Calculated properties

1. intermetallic CaYIr4 (space group F-43m): r2SCAN meta-GGA incompressibility 199 GPa
2. VCs2At5 (space group Fmm2): r2SCAN+rVV10 electric field gradient V_zz at Cs 2.51 ×10²¹ V/m², asymmetry parameter of the electric field gradient at Cs 0.45, magnitude of the Cs quadrupole coupling constant 0.208 MHz, Cs NQR frequency ν_NQR (highest line) 0.044 MHz, electric field gradient V_zz at V -9.65 ×10²¹ V/m², asymmetry parameter of the electric field gradient at V 0.62
3. Sr2InSn2 (space group C2/m): r2SCAN meta-GGA In 5s electron count per atom (filled states) 1.3, occupied In 5s band center relative to the Fermi level -5.98 eV, In 5p electron count per atom (filled states) 2.3, occupied In 5p band center relative to the Fermi level -3.20 eV, Sn 5s electron count per atom (filled states) 1.6, occupied Sn 5s band center relative to the Fermi level -7.26 eV
4. palladium telluride (Pd14Te) (space group P-1): r2SCAN meta-GGA electronic DOS at the Fermi energy 1.15 per eV per atom
5. intermetallic YMg6Ag6 (space group Immm): r2SCAN meta-GGA mean Bader basin volume V_Bader of Y 19.7 Å³, mean Bader basin volume V_Bader of Mg 9.3 Å³, mean Bader basin volume V_Bader of Ag 30.4 Å³
6. cesium magnesium scandium selenide (CsMgScSe3) (space group P21/m): r2SCAN+rVV10 mean atomic volume 29.9 Å^3/atom
7. Fr3KH4 (space group Cmmm): r2SCAN+rVV10 shifted to the HSE06 gap computed energy difference ΔE (absorption onset minus band gap) 0.24 eV, direct absorption edge (α = 10 μm⁻¹) 3.71 eV, α_dir(589 nm) 0.00 per μm, ideal PCE at 0.5 μm absorber thickness (direct transitions only) 6.8 %
8. uranium ruthenium germanide (U4Ru7Ge6) (space group Im-3m): r2SCAN meta-GGA ħω_p 2.34 eV, RMS Fermi velocity 1.77 ×10⁵ m/s, interconnect figure of merit ρλ 20.7 ×10⁻¹⁶ Ω m², current spin polarization -46 %